Calculated properties

With r2SCAN+rVV10, we obtain for Sm3TaO7 (space group C2221) a bulk modulus of 147 GPa.